- Al2O4Sn (Ama2): r²SCAN (remark: signs depend on the cell's orientation) second harmonic generation (SHG) coefficient d33 -2.76 pm/V, second harmonic generation (SHG) coefficient d31 -0.97 pm/V, second harmonic generation (SHG) coefficient d32 -0.57 pm/V